An O atom (bonded to 2 In, 1 Ga and 1 Zn; 2.72 Å from the defect) at an O vacancy (charge +2; the missing O was bonded to 1 In and 3 Zn; nearest metals Zn at 2.2 Å, In at 2.2 Å, Zn at 2.4 Å, Zn at 2.5 Å and Zn at 3.3 Å) in amorphous InGaZnO₄ (a-InGaZnO₄) was studied in r²SCAN (remark: such values missed their lab check; a learned potential made the glass), where its ¹⁷O QCC (C_Q) equals -2.95 MHz and its asymmetry parameter of the nuclear quadrupole interaction equals 0.87.